First-principles data

Task: estimate the r²SCAN on r²SCAN+rVV10 geometries result for reacted SiH3(NiPr2) (split into C6H16NSi (on Al and O) and H (on Al)) on clean α-Al2O3(0001) (0.73 nm⁻² coverage) (remark: other products may be lower).
Answer: vacuum-level shift upon adsorption (vs. the adsorbate-free surface) -0.54 eV

Task: estimate the r²SCAN+rVV10 result for one Ar atom in amorphous ZrO2 (at one cell's lowest site, centred 2.13 Å from the nearest atom of the undisturbed glass, closest contact Ar to O 2.62 Å) (remark: not checked against measurements; a learned potential made the glass).
Answer: solution energy (relative to the free gas, negative if bound) 1.31 eV and solution-energy zero-point correction ΔE_ZPE 0.04 eV

Task: estimate the PBE0-D3(BJ)/SMD//B3LYP-D4 result for the aqueous oxidation of the Ge-Ge bond of GeH2(GeH3)-GeH3 (a cluster model of germanium) by HOCl (3 further explicit waters, etchant at 1 mol/L, one-step oxidation) (remark: this method missed its lab check; the change with temperature is unreliable; B3LYP-D4 and ωB97M-V disagree, so the saddle may be misplaced; ωB97M-V's barriers for Ge and SiGe are far above those from measured etch rates).
Answer: base-10 logarithm of the per-bond Eyring rate in s⁻¹ at 80 °C and an etchant concentration of 1 mol L⁻¹ -6.2

Q: What does PBEsol ΔSCF on r²SCAN+rVV10 geometries give for a Cl atom (in Cl3Si; bonded to Si, and to Ir of the surface) of reacted Si2Cl6 (split into Cl2Si (on Ir), Cl3Si (on Ir) and Cl (on Ir)) on pristine iridium (111) substrate (0.98 nm⁻² coverage) (remark: not checked against measurements; other products may be lower)?
A: The Cl 2p3/2 binding energy shift relative to Cl bonded to Si in gas-phase Si2Cl6 (work function of the adsorbate-free surface added) is -1.93 eV.

Q: What does r²SCAN on r²SCAN+rVV10 geometries give for a surface Ru atom (bonded to 6 Al and 4 Ru, and to C of the adsorbate; 0.1 Å above the adsorbate-free surface's top heavy atom; Ru-Al 2.54 to 2.64 Å, Ru-Ru 2.92 to 3.11 Å, Ru-adsorbate C 2.29 Å) beside reacted W(CO)6 (split into C4O4W (on Al and Ru) and 2 × CO (on Ru)) on clean RuAl(110) (1.00 nm⁻² coverage) (remark: other products may be lower)?
A: The ground-state QTAIM charge of Ru is -1.60 e and the q_Bader(Ru) with the core hole (hole charge included) is -1.45 e.

Task: estimate the RPBE//r²SCAN+rVV10 result for the reaction HCl(g) → Cl(surface) + 1/2 H2(g) on Si(111) with a full top-site Cl termination (one Cl per top Si atom) after adsorbing 10.4 Cl per nm² (cell area 1.15 nm²) (remark: r2SCAN+rVV10 missed its lab check on metals; a rebuilt layer, which a real surface needn't reach).
Answer: average reaction energy from zero to this coverage -0.32 eV

Q: What does RPBE//rev-vdW-DF2 give for MoF adsorbed on Mo(110) precovered with 6.2 O per nm² (1.12 nm² cell) (remark: the same calculation in rev-vdW-DF2 missed its lab check on clean surfaces)?
A: The energy of formation from Mo(s), HF(g) and H2(g) is 0.55 eV and the change in E_ads with respect to the pristine surface (positive = less strongly bound) is 0.89 eV.

Task: estimate the r²SCAN+rVV10 result for HfO2:Co (Pca2₁, 3.12% cation-site substitution, 1.56% of O sites vacant for charge balance) (stress-free, Hf31CoO63 SQS supercell, one configuration).
Answer: mass density 10.351 g cm⁻³ and effective phonon frequency of the polar modes 309 cm⁻¹